Task: estimate the DFT-PBEsol result for the (110) surface plane of Ru2ZnGe (#123) (6.3 Å slab).
Answer: surface energy 1.9 J/m2

Task: estimate the DFT-r2SCAN result for a neutral Al(Hf) center in MgZn2-type HfAl2 (36-atom host supercell).
Answer: mean outward shift of the defect site's first shell of neighbours 0.006 Å and largest shift of a host atom 0.086 Å

Task: estimate the r2SCAN+D3(BJ) result for BiSbSTe2 (#160).
Answer: calculated smallest direct gap 0.244 eV

Q: What does DFT-PBEsol give for monoclinic Ni3Se4?
A: The density of states within about 0.4 eV of the Fermi level is 0.594 states/eV per atom.

Q: What does PET-OMat-S (machine-learned potential) give for the (010) surface plane of InGa2AlP4 (#8) (5.9 Å slab)?
A: The surface energy is 0.7 J/m2.

Task: estimate the DFT-PBE result for an Al(Sn) center in SnGeSTe (#160) (1 in every 7 substituted).
Answer: net spin moment of the cell 0.927 μB and largest spin moment on one atom 0.117 μB

Q: What does HSE06@PBE give for a nanosheet of InGaSeTe (#156) (2 layers thick)?
A: The calculated smallest direct gap is 1.113 eV.

Task: estimate the DFT-r2SCAN result for Ni substituting for W in W (Im-3m) (1 in 32) (remark: doubtful).
Answer: substitution energy 1.3 eV

Task: estimate the PET-MAD-S 1.6 (machine-learned potential) result for a neutral V(Te) center in MoSeTe (#186) (24-atom simulation cell, with respect to the elemental phases) (remark: doubtful: it includes the strain energy of another functional's geometry).
Answer: formation energy 2.2 eV

Q: What does DFT (LDA) give for the (110) surface plane of face-centered cubic Cu (6.2 Å slab)?
A: The surface energy is 2.1 J/m2.
Experiment gives Cu (Fm-3m) a mean surface energy of 1.78 J/m².

Task: estimate the DFT-PBEsol result for Li substituting for Zn (4-fold site) in NaZn4As3 (R-3m) (6.25% Li) (remark: doubtful).
Answer: density of states within about 0.4 eV of the Fermi level 0.115 states/eV per atom

Q: What does DFT (LDA) give for the (001) surface plane of Sc2AlN3 (#63) (4.3 Å slab)?
A: The electron affinity is 2.8 eV.

Task: estimate the DFT-PBEsol result for Fe2Co (#69).
Answer: density of states within about 0.2 eV of the Fermi level 0.784 states/eV per atom, mean Fermi velocity 3.572 10⁵ m/s, spin polarisation near the Fermi level -26.19 % and largest spin moment on one atom 2.460 μB

Task: estimate the DFT (LDA) result for Ga2TeSe (#8).
Answer: hole mass (harmonic mean over directions) 0.282 m_e

Q: What does DFT-PBEsol give for Ge4BiSb3Te10 (#6) (remark: doubtful: the k-mesh, or the interpolation on it, may be too coarse)?
A: The volume is 31 Å³/atom.

Task: estimate the PW91 result for a neutral V(Pb) center in a sheet of PbSiCTe (36-atom host supercell) (remark: doubtful: the moment doesn't fit the electron count, so bands are partly filled on this k-mesh).
Answer: net spin moment of the cell 0.500 μB and largest spin moment on one atom 0.046 μB

Task: estimate the WC result for F substituting for O (site 3 of 4) in HfZrO4 (P21/m) (12.5% F).
Answer: net spin moment of the cell 1 μB and largest spin moment on one atom 0.249 μB

Q: What does DFT-PBE give for a neutral V(Te) center (site 3 of 4) in Pt3Se2Te4 (#8) (27-atom host supercell) (remark: doubtful: the average over energy may be far from the value at the Fermi level itself, and can even change the other way)?
A: The density of states within about 0.4 eV of the Fermi level is 0.415 states/eV per atom.

Q: What does PBE+D3(BJ) give for AsSbI6 (R3)?
A: The hole mass (harmonic mean over directions) is 0.931 m_e.

Task: estimate the PET-MAD-S 1.6 (machine-learned potential) result for the (010) surface plane of HfTiCSi (#26) (4.8 Å slab).
Answer: surface energy 2.1 J/m2

Q: What does DFT (LDA) give for a slab model of the (100) surface of AgIn (~7 Å thick, indexed on the ordered crystal's axes, outermost In replaced by Ga)?
A: The density of states within about 0.2 eV of the Fermi level is 0.391 states/eV per atom.

Task: estimate the DFT-PBE result for the (001) surface of rock-salt HfN (Fm-3m) (9.1 Å film).
Answer: work function 2.3 eV
When HfN (Fm-3m) is measured, the work function is 3.7 eV.

Task: estimate the DFT-PBEsol result for a Ge(Al) center (next to 6 Al and 6 V) in TiV3Al2C2 (#156) (1 in every 8 substituted).
Answer: density of states within about 0.4 eV of the Fermi level 0.523 states/eV per atom

Q: What does PBE+D3(BJ) give for a nanosheet of ScBiSb2Se3Te3 (#6) (layer number N = 1) (remark: doubtful)?
A: The electron affinity is 4.6 eV.

Q: What does DFT-PBEsol give for the (010) surface of Mg2SnO4 (Pbam) (4.9 Å film)?
A: The electron affinity is 3.3 eV.

Q: What does DFT-PBE give for NiPt5GeSi5 (#6)?
A: The density of states within about 0.4 eV of the Fermi level is 0.234 states/eV per atom and the energy of mixing from Ni6GeSi5 and Pt6GeSi5 in the Pm structure is 17.87 meV/atom.

Task: estimate the r2SCAN+D4 result for a sheet of CaH4CdO4 (P2/m) (3 layers).
Answer: ionization energy 4.8 eV

Q: What does PET-OMAD-S (machine-learned potential) give for Pd2Pt2Cd8Mg3Zn (#42)?
A: The bulk modulus is 98 GPa.

Task: estimate the DFT-PBEsol result for WMoSi4 (Cmmm) (remark: doubtful).
Answer: density of states within about 0.2 eV of the Fermi level 0.089 states/eV per atom

Q: What does DFT-PBEsol give for the (010) surface plane of MoP2 (#36) (22.3 Å slab)?
A: The mean distance to the nearest neighbour is 2.268 Å, the distance between the film's outermost nuclei is 21.24 Å and the shortest distance between two atoms is 2.154 Å.

Q: What does DFT-PBEsol give for the (10-10) surface plane of TiAl (#164) (5.1 Å slab) (remark: doubtful: it includes the strain energy of another functional's geometry)?
A: The surface energy is 1.6 J/m2.

Q: What does DFT-r2SCAN give for BaTiSO2 (#123) (remark: doubtful: the cell and its end members may not have kept one structure)?
A: The energy of mixing from BaTiO3 and BaTiS3 in the Pm-3m structure is 257.6 meV/atom.